amorphous silicon-tellurium (48 at.% Si and 52 at.% Te) / r²SCAN (remark: a learned potential made the glass) / static relative permittivity 11.2
amorphous Sn49Zn26In15Mg10 oxide / r²SCAN (remark: a learned potential made the glass) / static relative permittivity 14.3
amorphous Zr41La32Al27 oxide / r²SCAN (remark: a learned potential made the glass) / static relative permittivity 21.4
a-In-Ge-W-O (cation ratio In:Ge:W = 56:25:19) / r²SCAN (remark: a learned potential made the glass) / static relative permittivity 12.7
amorphous germanium-silicon-arsenic-selenium (18 at.% Ge, 19 at.% Si, 23 at.% As and 40 at.% Se) / r²SCAN (remark: a learned potential made the glass) / static relative permittivity 11.4
a-ITZO (In:Sn:Zn = 45:32:23) / r²SCAN (remark: a learned potential made the glass) / static relative permittivity 15.1
a-Zr-Si-Mg-O (cation ratio Zr:Si:Mg = 66:27:7) / r²SCAN (remark: a learned potential made the glass) / static relative permittivity 16.8
a-Si-Al-Zr-O (cation ratio Si:Al:Zr = 45:41:14) / r²SCAN (remark: a learned potential made the glass) / static relative permittivity 7.14
a-Si<sub>15.9</sub>Ba<sub>14.7</sub>B<sub>11.3</sub>O<sub>47</sub>N<sub>11</sub> / r²SCAN (remark: a learned potential made the glass) / static relative permittivity 9.57
amorphous Hf59Si15Ta14Ti12 oxide / r²SCAN (remark: a learned potential made the glass) / static relative permittivity 16.2
a-Ta-Ba-O (cation ratio Ta:Ba = 62:38) / r²SCAN (remark: a learned potential made the glass) / static relative permittivity 14.2
a-Al-Ge-O (cation ratio Al:Ge = 54:46) / r²SCAN (remark: a learned potential made the glass) / static relative permittivity 8.95
a-Zr<sub>31</sub>Al<sub>6.8</sub>O<sub>42.3</sub>N<sub>19.9</sub> / r²SCAN (remark: a learned potential made the glass) / static relative permittivity 24.3
a-Hf<sub>21.4</sub>La<sub>10.4</sub>Al<sub>5.2</sub>O<sub>56.7</sub>N<sub>6.3</sub> / r²SCAN (remark: a learned potential made the glass) / static relative permittivity 20.3
a-Si<sub>33.7</sub>Mg<sub>6.9</sub>O<sub>29.7</sub>N<sub>29.7</sub> / r²SCAN (remark: a learned potential made the glass) / static relative permittivity 7.05
a-Hf-W-O (cation ratio Hf:W = 60:40) / r²SCAN (remark: a learned potential made the glass) / static relative permittivity 15.1
a-In-Ga-Sn-Al-O (cation ratio In:Ga:Sn:Al = 47:25:20:8) / r²SCAN (remark: a learned potential made the glass) / static relative permittivity 14.5
amorphous Hf/Sr-doped Y<sub>2</sub>O<sub>3</sub> (14 cation % Hf and 6 cation % Sr) / r²SCAN (remark: a learned potential made the glass) / static relative permittivity 18.3
amorphous germanium-tellurium-selenium (47 at.% Ge, 27 at.% Te and 26 at.% Se) / r²SCAN (remark: a learned potential made the glass) / static relative permittivity 24.3
amorphous Si93Al7 oxynitride with 51% N / r²SCAN (remark: a learned potential made the glass) / static relative permittivity 5.62
amorphous germanium-tellurium-selenium (50 at.% Ge, 19 at.% Te and 31 at.% Se) / r²SCAN (remark: a learned potential made the glass) / static relative permittivity 27.2
a-Ti-Hf-Pb-O (cation ratio Ti:Hf:Pb = 61:31:8) / r²SCAN (remark: a learned potential made the glass) / static relative permittivity 28.6
a-La-Nb-O (cation ratio La:Nb = 58:42) / r²SCAN (remark: a learned potential made the glass) / static relative permittivity 22.7
a-Zr<sub>23.7</sub>Hf<sub>12.8</sub>O<sub>44.4</sub>N<sub>19</sub> / r²SCAN (remark: a learned potential made the glass) / static relative permittivity 28.6